{"formula": "free-standing ZrO2 slab (parent phase: antipolar orthorhombic Pbca, orientation: (100), cation layers: 6)", "case": "planes indexed using lattice constants 10.1, 5.3, 5.1 Å, after adsorption of 1 HF on each face of the 27 Å² cell", "xc": "one-shot HSE06 on r2SCAN+rVV10 orbitals and geometries", "remark": "not checked against measurements; the bare film is only metastable", "integral adsorption energy per HF, starting from the uncovered film (negative for exothermic uptake) [eV]": -2.167}
{"formula": "unsupported 4-cation-layer (101) slab cleaved from ferroelectric o-Hf0.5Zr0.5O2 (Pca21)", "case": "c-axis polarization, alternating hafnium and zirconium planes, uptake of 3 H2O per face, negative face gaining 1 H⁺ from the positive face, both per 37 Å² cell", "xc": "r2SCAN+rVV10", "remark": "not checked against measurements; the bare film is only metastable", "H2O uptake energy per cell with respect to the clean slab (negative values favor uptake) [eV]": -10.013}